First-principles data

According to r2SCAN+rVV10, the reaction Ru(chd)(CO)3 → Ru(chd)(CO)2* + CO* (Ru(chd)(CO)3 = tricarbonyl(1,3-cyclohexadiene)ruthenium) at a full inhibitor layer of ethanol (bound by EtOH → C2H5O* + ½ H2; 5.7 per nm²) on bare Ru(0001) (1.57 nm² cell) (remark: the inhibitors move aside, over an unknown barrier) has a shorter forming-or-breaking Ru-C distance at the TS of 1.87 angstrom and a longer of the two Ru-C distances involved in the reaction at the transition state of 2.75 angstrom.